Relaxed structures from a DFT study of K on Ge's site in Ge4SeS3 (P-1)

They can include metastable forms and reference structures, such as a clean host or a free molecule. Learned potentials proposed many of the starting structures, and made any amorphous part.

A periodic cell (Ge31KS24Se8, net moment 1 μB), relaxed in DD-RSH-CAM with forces of up to 0.12 eV/Å left:
64
Lattice="2.3529 -11.3034 -0.0003 -11.5463 -0.0593 -0.0006 -3.515 2.8268 -10.6645" pbc="T T T"
Ge -1.105 -7.372 -9.516
Ge -10.276 -4.641 -9.367
Ge -8.035 -1.788 -9.449
Ge -2.259 -1.706 -9.423
Ge -11.522 1.007 -9.365
Ge -5.734 1.032 -9.418
Ge -6.892 -7.48 -9.283
Ge -4.449 -4.551 -9.217
S -3.464 -7.84 -9.094
S -8.118 0.618 -9.082
S -9.228 -7.867 -9.018
S -12.652 -5.02 -9.035
S -6.861 -5.022 -8.975
S -10.381 -2.238 -9.048
S -4.603 -2.19 -8.989
S -13.883 0.609 -9.014
Se -0.601 -7.733 -6.996
S -9.755 -5.037 -7.014
Se -7.526 -2.156 -6.955
S -10.946 0.593 -7.016
S -5.239 0.68 -7.034
Se -6.35 -7.829 -6.863
S -3.932 -5.028 -6.94
Se -1.729 -2.134 -6.942
Ge -3.802 -7.46 -6.719
Ge -9.658 -7.436 -6.654
Ge -10.79 -1.786 -6.67
Ge -8.579 0.925 -6.678
Ge -7.404 -4.662 -6.645
Ge -1.554 -4.645 -6.647
Ge -5.048 -1.686 -6.613
Ge -2.894 1.072 -6.569
Ge -4.135 -9.513 -4.125
Ge -1.914 -6.777 -4.114
S -1.821 -9.117 -3.969
Ge -7.682 -6.78 -4.038
Ge -5.308 -3.863 -4.047
Ge -9.909 -9.484 -3.867
Ge -11.139 -3.893 -3.947
Ge -8.881 -1.081 -3.918
Ge -3.131 -1.094 -3.855
Se -5.181 -6.375 -3.784
Se -12.138 -0.738 -3.759
S -7.501 -9.167 -3.731
Se -10.964 -6.408 -3.72
S -2.945 -3.527 -3.711
Se -6.354 -0.739 -3.738
S -8.781 -3.485 -3.63
S -4.608 -9.136 -1.727
S -8.032 -6.308 -1.657
S -2.35 -6.318 -1.723
S -5.824 -3.591 -1.676
S -0.111 -3.455 -1.609
S -9.297 -0.646 -1.578
S 1.428 -9.12 -1.526
S -3.426 -0.968 -1.526
Ge -7.025 -9.507 -1.374
Ge -2.495 -3.867 -1.361
Ge -4.667 -6.763 -1.325
Ge -8.177 -3.938 -1.32
Ge -0.141 -1.026 -1.29
Ge -10.34 -6.86 -1.229
Ge -5.755 -1.204 -1.238
K -1.541 -9.316 -1.013

A periodic cell (Ge31KS24Se8, charge +1), relaxed in DD-RSH-CAM:
64
Lattice="2.3529 -11.3034 -0.0003 -11.5463 -0.0593 -0.0006 -3.515 2.8268 -10.6645" pbc="T T T"
Ge -8.033 -1.727 -9.465
Ge -1.178 -7.407 -9.386
Ge -10.328 -4.673 -9.365
Ge -2.282 -1.697 -9.378
Ge -11.5 1.004 -9.326
Ge -5.716 1.112 -9.327
Ge -6.922 -7.462 -9.192
S -10.399 -2.236 -9.159
S -12.737 -5.059 -9.099
Ge -4.512 -4.523 -9.138
S -8.095 0.691 -9.105
S -9.272 -7.882 -9.006
S -3.546 -7.774 -8.975
S -6.943 -4.996 -8.967
S -4.648 -2.122 -9.041
S -13.862 0.615 -9.025
S -9.8 -5.049 -6.978
Se -1.719 -2.143 -6.953
S -10.908 0.561 -7.035
S -5.256 0.709 -6.997
Se -0.624 -7.743 -6.917
S -4.012 -4.938 -6.859
Se -7.545 -2.127 -6.947
Se -6.426 -7.799 -6.767
Ge -10.735 -1.854 -6.802
Ge -1.594 -4.666 -6.71
Ge -5.056 -1.687 -6.673
Ge -8.536 0.949 -6.721
Ge -9.668 -7.443 -6.648
Ge -3.91 -7.361 -6.615
Ge -7.43 -4.66 -6.633
Ge -2.892 1.054 -6.604
Ge -4.161 -9.475 -4.163
Ge -9.816 -9.873 -4.111
Ge -1.958 -6.747 -4.123
Ge -11.007 -4.083 -4.102
Ge -8.643 -1.15 -4.097
Ge -2.74 -1.103 -4.032
S -1.895 -9.063 -3.919
Ge -7.864 -6.731 -3.906
Ge -5.386 -3.72 -3.923
Se -11.672 -1.098 -3.94
Se -6.075 -0.687 -3.799
Se -10.96 -6.667 -3.718
Se -5.335 -6.265 -3.71
S -8.658 -3.566 -3.734
S -7.624 -9.144 -3.564
S -2.973 -3.422 -3.57
S 1.086 -10.056 -1.74
S -4.666 -9.06 -1.727
S -2.427 -6.288 -1.682
S 0.089 -3.781 -1.672
S -8.87 -0.751 -1.661
S -5.935 -3.367 -1.563
S -2.523 -0.403 -1.643
S -8.272 -6.224 -1.544
Ge -11.523 -1.184 -1.359
Ge -6.922 -9.656 -1.267
Ge -4.776 -6.684 -1.281
Ge -2.337 -3.942 -1.271
Ge -8.285 -3.83 -1.328
Ge -6.338 -1.004 -1.29
Ge 0.893 -6.207 -1.205
K -1.691 -9.2 -0.951
